First-principles data

[r²SCAN+rVV10] β-ZrF4(100), ligand transfer F* + SiCl3(CH3) → Cl* + SiFCl2(CH3), which hands Cl to a top Zr atom (originally bonded to 6 F), 1.54 nm² cell: length of the new Cl-Zr bond in the product = 2.32 Å